Compound & Symmetry & Case & Functional & Result \\
\hline
alpha-Zn$_{2}$SiO$_{4}$(21$\bar{3}$1) surface & - & Zn termination above Zn and 3 O & r2SCAN meta-GGA & surface relaxation Δz of the outer Zn atoms (relative to the slab center, outward positive) -1.51 Å \\
Nd$_{4}$Ni$_{3}$O$_{8}$(105) surface & I4/mmm, tetragonal & a half layer of Nd$_{2}$O termination above Ni & r2SCAN+U & surface relaxation Δz of the outer Nd atoms (relative to the slab center, outward positive) -0.06 Å; surface relaxation Δz of the outer O atoms (relative to the slab center, outward positive) -0.04 Å \\
CoSn-type NiIn(10$\bar{1}$1) surface & - & a half layer of Ni termination above In & r2SCAN meta-GGA & surface relaxation Δz of the outer Ni atoms (relative to the slab center, outward positive) -0.25 Å \\
BaSr15 & P4/mmm & (114) surface, ending in BaSr15 over BaSr15 & r2SCAN meta-GGA & surface relaxation Δz of the outer Ba atoms (relative to the slab center, outward positive) -0.04 Å \\
K$_{2}$LiAlP$_{2}$(011) surface & Ibam, orthorhombic & P termination above K & r2SCAN meta-GGA & surface relaxation Δz of the outer P atoms (relative to the slab center, outward positive) -0.20 Å \\
Ba$_{2}$Hf$_{3}$O$_{8}$(110) surface & C2/m, monoclinic & O termination above O and Ba & r2SCAN meta-GGA & surface relaxation Δz of the outer O atoms (relative to the slab center, outward positive) -0.39 Å \\
ReO$_{2}$F$_{3}$(10$\bar{4}$) surface & P2$_{1}$/c, monoclinic & O$_{0.5}$F$_{0.5}$ (out of ReO$_{2}$F$_{2}$) termination above Re$_{0.5}$O$_{0.5}$F$_{0.5}$ (out of ReO$_{2}$F$_{2}$), a half layer of F, a half layer of F, Re$_{0.5}$O$_{1.5}$F$_{1.5}$ (out of ReO$_{2}$F$_{2}$), ReO$_{1.5}$F$_{1.5}$ (out of ReO$_{2}$F$_{2}$) and F & r2SCAN+rVV10 & surface relaxation Δz of the outer O atoms (relative to the slab center, outward positive) -0.03 Å; surface relaxation Δz of the outer F atoms (relative to the slab center, outward positive) 0.01 Å \\
Zr$_{4}$AlC$_{3}$(10$\bar{1}$0) surface & P6$_{3}$/mmc, hexagonal & Al (out of Zr$_{2}$AlC$_{2}$) termination above 2 Zr (out of Zr$_{4}$C$_{2}$), 2 C (out of Zr$_{2}$AlC$_{2}$), Zr$_{2}$Al (out of Zr$_{2}$AlC$_{2}$), Zr$_{2}$C$_{2}$ (out of Zr$_{4}$C$_{2}$), Zr$_{2}$C$_{2}$ (out of Zr$_{2}$AlC$_{2}$) and Zr$_{2}$AlC$_{2}$ & r2SCAN meta-GGA & surface relaxation Δz of the outer Al atoms (relative to the slab center, outward positive) -1.42 Å \\
Ti3AlN & Cmcm & (010) surface, ending in half a plane of Al over 2 Ti & r2SCAN meta-GGA & surface relaxation Δz of the outer Al atoms (relative to the slab center, outward positive) 0.05 Å \\
FeCo$_{3}$(100) surface & P4/mmm, tetragonal & a half layer of Co termination above FeCo & r2SCAN meta-GGA & surface relaxation Δz of the outer Co atoms (relative to the slab center, outward positive) -0.25 Å \\
Zn$_{2}$SiO$_{5}$(100) surface & Imm2, orthorhombic & 2 Zn termination above 2 O & r2SCAN meta-GGA & surface relaxation Δz of the outer Zn atoms (relative to the slab center, outward positive) -1.45 Å \\
CaSc4Rh5 & P4/mmm & (001) surface, ending in half a plane of Ca over Rh & r2SCAN meta-GGA & surface relaxation Δz of the outer Ca atoms (relative to the slab center, outward positive) -0.17 Å \\
farringtonite Mg$_{3}$(PO$_{4}$)$_{2}$(011) surface & - & O termination above Mg, O, P and O & r2SCAN meta-GGA & surface relaxation Δz of the outer O atoms (relative to the slab center, outward positive) -0.11 Å \\
W$_{4}$Mo$_{5}$(310) surface & I4/mmm, tetragonal & W$_{2}$Mo termination above 3 Mo & r2SCAN meta-GGA & surface relaxation Δz of the outer W atoms (relative to the slab center, outward positive) -0.22 Å; surface relaxation Δz of the outer Mo atoms (relative to the slab center, outward positive) -0.20 Å \\
NiRhAs(100) surface & P4/nmm, tetragonal & NiRhAs termination above NiRhAs & r2SCAN meta-GGA & surface relaxation Δz of the outer Ni atoms (relative to the slab center, outward positive) -0.05 Å; surface relaxation Δz of the outer Rh atoms (relative to the slab center, outward positive) -0.28 Å; surface relaxation Δz of the outer As atoms (relative to the slab center, outward positive) 0.03 Å \\
MnCo5Al6 & Cmmm & (100) surface, ending in MnCo5Al6 over MnCo5Al6 & r2SCAN meta-GGA & surface relaxation Δz of the outer Mn atoms (relative to the slab center, outward positive) 0.35 Å \\
BaCa2(CO3)2F2 & Cmcm & (100) surface, ending in half a plane of BaF2 over CaO & r2SCAN meta-GGA & surface relaxation Δz of the outer Ba atoms (relative to the slab center, outward positive) -0.18 Å; surface relaxation Δz of the outer F atoms (relative to the slab center, outward positive) 0.05 Å \\
Sc$_{11}$Si$_{10}$(110) surface & I4/mmm, tetragonal & a half layer of Si termination above 2 Si and ScSi$_{2}$ & r2SCAN meta-GGA & surface relaxation Δz of the outer Si atoms (relative to the slab center, outward positive) -0.02 Å \\
CuAs2 & P21/c & (001) surface, ending in CuAs over As & r2SCAN meta-GGA & surface relaxation Δz of the outer As atoms (relative to the slab center, outward positive) 0.12 Å; surface relaxation Δz of the outer Cu atoms (relative to the slab center, outward positive) -0.84 Å \\
MgB$_{2}$C$_{2}$(111) surface & Cmce, orthorhombic & B termination above C, B, C and BC & r2SCAN meta-GGA & surface relaxation Δz of the outer B atoms (relative to the slab center, outward positive) -0.17 Å \\
Ba$_{3}$Ta$_{2}$O$_{8}$(01$\bar{1}$5) surface & R$\bar{3}$m, rhombohedral & O termination above 2 O & r2SCAN meta-GGA & surface relaxation Δz of the outer O atoms (relative to the slab center, outward positive) -0.14 Å \\
Y$_{2}$AgCuO$_{4}$(0001) surface & P$\bar{6}$m2, hexagonal & a half layer of Ag termination above O & r2SCAN meta-GGA & surface relaxation Δz of the outer Ag atoms (relative to the slab center, outward positive) -0.75 Å \\
ordered W$_{0.5}$Mo$_{0.5}$(101) surface & P4/nmm, tetragonal & a half layer of Mo termination above WMo & r2SCAN meta-GGA & surface relaxation Δz of the outer Mo atoms (relative to the slab center, outward positive) -0.28 Å \\
Ba$_{2}$CaSi$_{2}$O$_{6}$(0001) surface & R$\bar{3}$m, rhombohedral & Si termination above Ba & r2SCAN meta-GGA & surface relaxation Δz of the outer Si atoms (relative to the slab center, outward positive) -0.02 Å \\
FeNi8 & I4/mmm & (110) surface, ending in 3 Ni over FeNi2 & r2SCAN meta-GGA & surface relaxation Δz of the outer Ni atoms (relative to the slab center, outward positive) -0.05 Å \\
B₂DyRh₃(0001) & P6/mmm, hexagonal & terminated by half a plane of DyB₂, with 3 Rh beneath & r2SCAN meta-GGA & surface relaxation Δz of the outer Dy atoms (relative to the slab center, outward positive) -0.06 Å; surface relaxation Δz of the outer B atoms (relative to the slab center, outward positive) -0.36 Å \\
BaGdFe$_{2}$O$_{5}$(001) surface & Pmma, orthorhombic & a half layer of Ba$_{2}$O$_{2}$ termination above Fe & r2SCAN+U & surface relaxation Δz of the outer O atoms (relative to the slab center, outward positive) -0.07 Å; surface relaxation Δz of the outer Ba atoms (relative to the slab center, outward positive) -0.13 Å \\
IrIn$_{2}$(011) surface & Fddd, orthorhombic & In termination above Ir & r2SCAN meta-GGA & surface relaxation Δz of the outer In atoms (relative to the slab center, outward positive) -0.02 Å \\
α′-Ag$_{3}$In(111) surface & Pm$\bar{3}$m, cubic & Ag$_{3}$In termination above Ag$_{3}$In & r2SCAN meta-GGA & surface relaxation Δz of the outer Ag atoms (relative to the slab center, outward positive) -0.04 Å; surface relaxation Δz of the outer In atoms (relative to the slab center, outward positive) 0.27 Å \\
grattarolaite (Fe$_{3}$O$_{3}$(PO$_{4}$)) & - & (11$\bar{2}$0) surface plane, a half layer of FeO termination above a half layer of FeO and O & r2SCAN+U & surface relaxation Δz of the outer Fe atoms (relative to the slab center, outward positive) -0.77 Å; surface relaxation Δz of the outer O atoms (relative to the slab center, outward positive) 0.05 Å \\
TiRh4Ga3 & P4/mmm & (112) surface, ending in TiRh4Ga3 over TiRh4Ga3 & r2SCAN meta-GGA & surface relaxation Δz of the outer Rh atoms (relative to the slab center, outward positive) -0.15 Å; surface relaxation Δz of the outer Ga atoms (relative to the slab center, outward positive) 0.16 Å; surface relaxation Δz of the outer Ti atoms (relative to the slab center, outward positive) -0.06 Å \\
Sc$_{3}$Se$_{2}$S(001) surface & Immm, orthorhombic & Se termination above Sc & r2SCAN meta-GGA & surface relaxation Δz of the outer Se atoms (relative to the slab center, outward positive) 0.06 Å \\